DFT results

Q: What does HSE06-D3(BJ)//r2SCAN+rVV10 give for the reaction Ni(THF)2* + 2 Cl* → Ni vacancy + NiCl2(THF)2(g) at a top Ni atom (originally bonded to 5 Cl) on (10-14) facet of NiCl2 (surface unit cell of 1.44 nm²) (remark: not checked against measurements)?
A: The E_des(etch product) is 2.35 eV.

Task: estimate the ωB97M-V//r2SCAN+rVV10 result for the reaction Al(NMe2)* + 2 F* → Al vacancy + AlF2(NMe2)(g) at a top Al atom (originally bonded to 2 O and 2 F) on amorphous Al2O3 with 7.2 F per nm² (1.11 nm² cell) (remark: not checked against measurements; one patch of a glass that a learned potential made; the surface is metastable, as it has a lower form).
Answer: E_des(etch product) 3.10 eV

Q: What does r2SCAN+rVV10 give for the reaction In(HCOO)3* → In vacancy + In(HCOO)3(g) at a top In atom (originally bonded to 3 O and 3 F) on fluorinated (111) surface of cubic bixbyite In2O3, 3.4 F atoms/nm² (surface unit cell of 1.78 nm²) (remark: not checked against measurements; a state may be metastable)?
A: The E_des(etch product) is 5.17 eV.

Q: What does HSE06-D3(BJ)//r2SCAN+rVV10 give for the reaction Hf(py)2* + 4 F* → Hf vacancy + HfF4(py)2(g) (py = pyridine) at a top Hf atom (originally bonded to already come out onto the surface, 6.3 Å from its site, and has 6 F) on fluorinated (-111) surface of monoclinic HfO2 with 18.3 F atoms per nm² (with surface reconstruction, 1.31 nm² surface cell) (remark: not checked against measurements; crowded by its periodic images; the surface has many rebuilt forms, and lower ones may exist; the surface is metastable, as it has a lower form)?
A: The E_des(etch product) is 4.12 eV.

Q: What does HSE06-D3(BJ)//r2SCAN+rVV10 give for the reaction Hf(C2H5)* + 3 F* → Hf vacancy + HfF3(C2H5)(g) at a top Hf atom (originally bonded to 6 F) on amorphous HfF4 (surface unit cell of 1.39 nm²) (remark: not checked against measurements; one site of one small amorphous model)?
A: The E_des(etch product) is 2.78 eV.

Task: estimate the r2SCAN+rVV10 result for the reaction ZrBr* + 3 F* → Zr vacancy + ZrF3Br(g) at a top Zr atom (originally bonded to 6 F) on beta-ZrF4 (-111) (surface unit cell of 1.80 nm²) (remark: not checked against measurements).
Answer: E_des(etch product) 2.66 eV

Task: estimate the RPBE//r2SCAN+rVV10 result for the reaction AlBr* + 2 F* → Al vacancy + AlF2Br(g) at a top Al atom (originally bonded to 5 F) on fivefold-coordinated site on the α-AlF3 (01-12) surface (surface unit cell of 1.92 nm²) (remark: not checked against measurements; a state may be metastable).
Answer: E_des(etch product) 2.19 eV

Q: What does r2SCAN+rVV10 give for the reaction GaBr* + 2 F* → Ga vacancy + GaF2Br(g) at a top Ga atom (originally bonded to 3 F and 2 O) on fluorinated β-Ga2O3(010), with 11.6 F per nm² (1.37 nm² cell) (remark: not checked against measurements; the surface is metastable, as it has a lower form)?
A: The E_des(etch product) is 4.99 eV.